First-principles data

Task: estimate the r2SCAN+SOC result for InK4La3O8 in R-3m, no. 166.
Answer: valence-band spin splitting Δv 0.00 meV, spin-splitting parameter α of the valence band 0.00 eV Å, SOC-induced conduction-band spin splitting 0.00 meV and conduction-band spin-splitting coefficient α 0.00 eV Å

Q: What does r²SCAN give for InNi4Zn3 in R-3m, no. 166?
A: The density of states at the Fermi energy is 0.59 per eV per atom.

Q: What does r2SCAN+rVV10 give for Y4Bi2AsS in P2/m?
A: The elastic tensor component C46 is 18.2 GPa.

Q: What does r²SCAN give for Ni15TaZn4 in P4/mmm, no. 123?
A: The partial DOS of Ta 5d states at EF per eV and Ta atom is 0.27, the partial DOS of Ni 3d states at EF per eV and Ni atom is 0.58 and the partial DOS of Zn 3d states at EF per eV and Zn atom is 0.018.

Q: What does r²SCAN give for Sr12Au5N2 in C2/m?
A: The number of 5d electrons per gold atom in filled states is 9.9, the band center ε_5d − EF of occupied Au states is -4.90 eV, the number of 2p electrons per nitrogen atom in filled states is 4.9 and the band center ε_2p − EF of occupied N states is -2.24 eV.

Q: What does r²SCAN give for GeInIrO6 in P-31c, no. 163?
A: The elastic tensor component C11 is 350 GPa, the elastic tensor component C12 is 170 GPa, the elastic tensor component C13 is 126 GPa, the elastic tensor component C33 is 210 GPa, the elastic tensor component C44 is 83.0 GPa and the elastic tensor component C15 is 7.2 GPa.

Task: estimate the r²SCAN result for Sc2MgTiO in P4/mmm.
Answer: atomic volume 16.9 Å³ per atom

Q: What does r²SCAN give for CaGa6Sc5 in C2/m, no. 12?
A: The mean Bader effective charge QB of Ca is 1.24 e, the mean Bader effective charge QB of Sc is 1.38 e and the mean Bader effective charge QB of Ga is -1.36 e.